Tm2Te3 [Fddd] / r2SCAN meta-GGA / bulk elastic modulus 36 GPa
Sr2Ca2Sb2O [I4/mmm] / r2SCAN meta-GGA / bulk elastic modulus 49 GPa